Simulation summary

Task: estimate the r2SCAN result for polar orthorhombic (Pca21) Hf0.5Zr0.5O2 with Y on 6.25% of the cation sites and compensating vacancies on 1.56% of the O sites ((001) film at +1% biaxial strain, one quasi-random Hf15Zr15Y2O63 cell, single domain, axis 1 the long one and 3 along the polarization as counted from fluorite) (remark: not checked against measurements).
Answer: elastic stiffness C11 298 GPa, elastic stiffness C22 372 GPa, elastic stiffness C33 366 GPa, elastic stiffness C23 117 GPa, elastic stiffness C13 89 GPa and elastic stiffness C12 107 GPa

Task: estimate the RPBE//r²SCAN+rVV10 result for the etch step (*O)SiF3 + H2O(g) → *OH + SiF3(OH)(g) (H2O breaking the last Si-O back bond; once the site has reacted with 1 HF) on hydroxylated low-quartz SiO2(0001) with 9.7 geminal Si-OH per nm² (surface unit cell of 1.44 nm²) (remark: r2SCAN+rVV10 missed its lab check on barriers).
Answer: forward activation barrier starting from the adsorbed reactant 1.25 eV, relative energy of the transition state, with the separated reactants as zero 1.56 eV, reverse activation barrier relative to the adsorbed products 2.06 eV and effective barrier including desorption, defined as the largest rise from any state to a later state 1.56 eV